Computed values

amorphous HfO2 with a surface OH density of 6.7 nm⁻², Hf atom (in C7H11HfN; bonded to N and 5 C, and to 3 O of the surface) of the adsorbed product of the step O-H* + O-Hf(C5H5)(NMe2)2* → (O)2Hf(C5H5)(NMe2)* + HNMe2 (earlier: HfCp(NMe2)3 binds at O-H and loses NMe2 as HNMe2), coverage 0.84 × 10¹⁴ cm⁻² by r2SCAN ΔSCF on r2SCAN+rVV10 geometries (remark: its lab check passed, but had no case like this; one small patch, and a learned potential made the glass; its calibration, in a metal, may not carry over; the product may have lower forms; less sure for a transition metal in a compound) -> core-level Hf 4f7/2 binding energy (from the vacuum level of the adsorbate-free surface, calibrated to one measured line) 20.58 eV